When the band of the rock of SiH3 bonded to Si (2 modes per cell) at the reacting site before the step SiH3* → SiH* + H2(g) (at two bonded surface atoms (Si-SiH3 and Si-H)) on Si(110) with adsorbed H covering the rest of the surface (supercell cross-section 1.3 nm²) is calculated with r2SCAN+rVV10, the harmonic freq. (intensity-weighted avg.) is 524 cm^-1 and the harmonic vibrational frequency upon H-to-D isotopic substitution is 415 cm^-1.
When C on Si's site next to interstitial Li in alpha-quartz SiO2 [P3221] (charge -1, C1 symmetry, local vibrational mode: the 3rd highest of 3, in a phonon gap) is calculated with PBEsol at r2SCAN's lattice (remark: its lab check passed, but had no case like this), the harmonic vibrational frequency is 944 cm^-1.
When the N–Y complex (N_O–Y_Hf) in m-hafnia (charge +4, at a 3-fold site of O, C1 symmetry, local vibrational mode: the 3rd highest of 3) is calculated with RPBE at r2SCAN's lattice (remark: its lab check passed, but had no case like this), the harmonic vibrational frequency is 873 cm^-1.
When the band of the C-H stretch of CH3 bonded to N (the lower in wavenumber of 2 such; 2 modes per cell) at the reacting site after the step Ge-H* + SiMe3(NMe2) → Ge-NMe2* + SiHMe3 on H-saturated Ge(100)-2×1 (two H per dimer, one on each Ge) (supercell cross-section 1.3 nm²) is calculated with rev-vdW-DF2 (remark: the product may have lower forms), the harmonic freq. (intensity-weighted avg.) is 2830 cm^-1.
We ran r2SCAN+rVV10 on a gain peak (mostly the O-H stretch of OH bonded to two Al) in the infrared difference spectrum (after less before, reacting groups only, field normal to the surface, 20 cm-1 line width) of the step O-H* + Hf(MeCp)2Me(OMe) → O-Hf(MeCp)2(OMe)* + CH4 on hydroxylated α-Al2O3(0001), with 15.3 bridging OH per nm² (1.4 nm² cell) (remark: such values missed their lab check in r2SCAN+rVV10; the product may have lower forms) and found that its harmonic frequency is 3795 cm^-1.
When a Si self-interstitial in β-silicon nitride [No. 176] (charge +3, Cs symmetry, local vibrational mode: the 2nd highest of 2 found about its light atoms, mostly of atoms other than the defect's Si, in a phonon gap) is calculated with HSE06 at r2SCAN's lattice (remark: its lab check passed, but had no case like this; further local modes may be missing; may lie within the host's longitudinal optical band), the harmonic vibrational frequency is 766 cm^-1.
When the H–O complex (H_i–O_i) in 4H-silicon carbide (4H polytype, charge -1, Cs symmetry, local vibrational mode: the 2nd highest of 4) is calculated with PBEsol at r2SCAN's lattice (remark: the structure may be metastable in r2SCAN), the harmonic vibrational frequency is 1407 cm^-1.